Calculated properties

With AM05, we obtain for SrAl2Se4 (P4/nbm) an orientationally averaged effective hole mass (harmonic average) of 0.731 m_0.
Calculations on MgCdZn2O4 (P-42m) with HLE17 yield an orientationally averaged effective hole mass (harmonic average) of 0.967 m_0.
With MVS, we obtain for aluminum niobate (P2_1/c, no. 14) an orientationally averaged effective hole mass (harmonic average) of 2.834 m_0.
With MGGAC, we obtain for Al2Ca3GaNbO14Si2 (C2, no. 5) (remark: doubtful) an orientationally averaged effective hole mass (harmonic average) of 3.379 m_0.
With DFT-r2SCAN, we obtain for FIOSn2 (Cmme, no. 67) an orientationally averaged effective hole mass (harmonic average) of 1.117 m_0 and a largest normal-mode wavenumber at the simulation cell's Brillouin-zone center of 403.1 cm-1.
Calculations on Cs3LaLu2S6 (Cm) with DFT-PBEsol (remark: doubtful) yield an orientationally averaged effective hole mass (harmonic average) of 0.725 m_0.
Calculations on CdMg2OS2 (Cm, no. 8) with EV93 yield an orientationally averaged effective hole mass (harmonic average) of 0.644 m_0.
With r2SCAN+D3(BJ)-ATM, we obtain for calcium tellurate (P2/c, no. 13) an orientationally averaged effective hole mass (harmonic average) of 3.023 m_0.
Calculations on As3Ga4In3P4 (R3m, no. 160) with AK13 yield an orientationally averaged effective hole mass (harmonic average) of 0.309 m_0.
Calculations on BBiGa3P3 (Amm2, no. 38) with DFT-PBEsol (remark: doubtful: the gap is so narrow that the bands may be inverted) yield an orientationally averaged effective hole mass (harmonic average) of 0.136 m_0.
With optPBE-vdW, we obtain for Pb2Se3TeZn2 (Cm, no. 8) an orientationally averaged effective hole mass (harmonic average) of 0.298 m_0.
With PBEsol+D3, we obtain for barium magnesium nitride (BaMgN12) (F222, no. 22) (remark: doubtful) an orientationally averaged effective hole mass (harmonic average) of 1.815 m_0.
Calculations on Ga5P2As2Sb (Imm2) with DFT-PBEsol yield an orientationally averaged effective hole mass (harmonic average) of 0.252 m_0, a G_Hill of 43.56 GPa, a Young's modulus E in the Hill approximation of 108.2 GPa, a Poisson's ratio (Voigt–Reuss–Hill average) of 0.242 and a Vickers hardness predicted by an empirical model of 6.578 GPa.
Calculations on barium gold oxide (BaAu2O2) (I4_1/amd, no. 141) with DFT (LDA) yield an orientationally averaged effective hole mass (harmonic average) of 0.323 m_0.
With DFT-PBEsol, we obtain for AgAlO8Se2 (C2/m, no. 12) (remark: doubtful) an orientationally averaged effective hole mass (harmonic average) of 4.668 m_0.
With DFT-PBEsol, we obtain for MgCd3Se2S2 (Cmm2) an orientationally averaged effective hole mass (harmonic average) of 0.331 m_0, a largest normal-mode wavenumber at the simulation cell's Brillouin-zone center of 326.8 cm-1, a ΔE_mix vs. P-43m MgCd3S4 and P-43m MgCd3Se4 of 5.861 meV atom⁻¹, a G_Hill of 16.22 GPa, a Young's modulus E in the Hill approximation of 44.32 GPa and a Poisson's ratio (Voigt–Reuss–Hill average) of 0.366.